crystal, symmetry, functional, remark, result
VZrHfN3, P-6m2, DFT-PBEsol, -, formation enthalpy -1.5 eV/atom
AlAg4Sc, F-43m, SevenNet-0 (machine-learned potential), without LO-TO splitting, ω_max(Γ) 307 1/cm